* Ba4SbAs in P4/mmm: OFR2 E_f -1.00 eV/atom
* PbSnTl2Br6 in R3: DFT (r2SCAN) (remark: without LO-TO splitting) maximum zone-center phonon frequency (no LO-TO splitting) 153 cm⁻¹
* CuAu-I-type MnPt, -1.6% strain applied along the [001] axis: r²SCAN+rVV10 total magnetic moment per atom 0.00 Bohr magnetons per atom
* Cu3SbTe4 in I-42m: DFT (r2SCAN) (remark: metallic, and in good metals electrons carry most of the heat; the lattice part leaves out scattering by electrons, so may be too high) lowest zone-center optical phonon frequency (negative if imaginary) 53.36 cm⁻¹, directionally averaged lattice thermal conductivity κL at 300 K 6.027 W/m-K, 300 K lattice thermal conductivity (LTC) transverse to the c axis 6.254 W/m-K, lattice thermal conductivity in the c direction at 300 K 5.572 W/m-K, average κL at 300 K (isotopically pure) 6.113 W/m-K; vs measured: Cu3SbTe4 (phase not stated): thermal conductivity = 5 W/(m K) (300 K)
* AuSr2Sb in P4/mmm: TPSS calculated Eg 0.00 eV
* BiZnLiF6 in P3: AM05 (remark: doubtful: it includes the strain energy of another functional's geometry) E_f -2.39 eV/atom
* monoclinic Y2O3 in C2/m, applied [100]–[010] shear of +3.38%: DFT (r2SCAN) energy difference ΔE with respect to the unstrained lattice 4.881 meV per atom, shear stress σs 3.363 GPa
* ZnBa2SeO6 in Fm-3m, biaxially strained by +2.4% in the (001) plane, cell otherwise fixed: vdW-DF3-opt1 lowest zone-center optical phonon frequency (negative if imaginary) 69.97 cm⁻¹
* MoVC in P21/m: GAM E_f 0.00 eV/atom
* InB4PSb3As in P1: hybrid DFT (HSE06) calculated Eg 1.23 eV
* NbO in R-3m, using the VO cell parameters: hybrid DFT (HSE06) DOS within ~0.2 eV of EF 0.302 states/eV per atom, avg. Fermi velocity vF 10.77 10⁵ m/s
* Al6Ga2Mn in P-62m: hybrid DFT (HSE06) E_f 0.10 eV/atom
* CuHfSrAs2 in I-4m2: DFT (r2SCAN) calculated Eg 0.00 eV
* ZrGd3O in P-4m2, -1.5% strain applied along the [001] axis: DFT-PBEsol DOS within ~0.4 eV of EF 1.056 states/eV per atom, highest phonon frequency at q = 0 for the cell used in the calculation 411.7 cm⁻¹, largest single-site spin moment (m_max) 6.948 μB, energy difference ΔE with respect to the unstrained lattice 1.228 meV per atom, tension-positive uniaxial stress -1.266 GPa
* Au2AgZn in P4/mmm: DFT-PBEsol C13 140.8 GPa, C33 152.7 GPa, C44 59.97 GPa, directionally averaged bare plasma frequency 8.552 eV, ωp (basal plane) 8.837 eV, Drude ħω_p (c-axis component) 7.949 eV
* KICl2 in R-3m: hybrid DFT (HSE06) E_f -1.12 eV/atom
* InAgMg2S4 in I-42m: DFT-PBEsol mean atomic volume 23.2 Å³ per atom
* Li6OSI2 in Fm-3m: DFT (r2SCAN) E_f -1.61 eV/atom
* Mn5Mo in C2/m: DFT-PBEsol longitudinal sound velocity vl (polycrystalline) 6.446 km s⁻¹, S-wave velocity of the polycrystalline material 3.105 km s⁻¹, Debye temperature ΘD from the average sound velocity 461.0 K
* LaPdZn2Al in Imm2: DFT-PBEsol K0 88 GPa
* VLiF6 in C2/m: v2-sregTM calculated Eg 3.21 eV
* Ru2CoNi2 in C2/m: hybrid DFT (HSE06) (remark: doubtful: the cell isn't fully relaxed) mean atomic volume 12.8 Å³ per atom
* SrPbCl4 in P4/mmm: optB88-vdW E_f -2.11 eV/atom
* Pd2SrP2 in P4/mmm: PET-OMat-S (machine-learned potential) K0 91 GPa
* Al3Co4Mo in P4/mmm: DFT (LDA) DOS within ~0.2 eV of EF 0.771 states/eV per atom, degree of spin polarisation around EF 19.70 %, largest single-site spin moment (m_max) 0.624 μB
* Sr2Ca in R-3m: r²SCAN+SOC E_f 0.03 eV/atom
* TlCaCsF4 in I4mm: evGW0@r²SCAN calculated direct gap Eg,dir 7.476 eV
* Al3Cu2Sr in P6/mmm: DFT (r2SCAN) c-axis resistivity–mean free path product 15.37 10⁻¹⁶ Ω m²
* AlGa2PAs2 in P3m1: WC calculated direct gap Eg,dir 0.961 eV
* WLaBaNaO6 in F-43m: DFT-PBEsol E_f -2.69 eV/atom
* In4As3Sb in Amm2: hybrid DFT (HSE06) calculated Eg 0.00 eV
* LaAgTe2 in R-3m: SCAN+rVV10 electron band mass 0.59 m_e